Calculated properties

At the level of a mean-field microkinetic model on RPBE//rev-vdW-DF2 (worse than guessing on published processes), thermal ALD Ir on Ir(111), pulse sequence Ir(CH<sub>2</sub>CHCH<sub>2</sub>)(CO)<sub>3</sub> → CH<sub>3</sub>CH<sub>2</sub>I → H<sub>2</sub> (doses: 10 Pa for 2 s then 100 Pa for 10 s then 100 Pa for 10 s, with 5 s purges) (remark: this model missed its lab check; the model has no sink for the precursor's carbon, so any that stays limits growth; self-limited growth, with solid C favoured) shows a net Ir deposition per ALD cycle at 200 °C of 1.9 atoms/nm².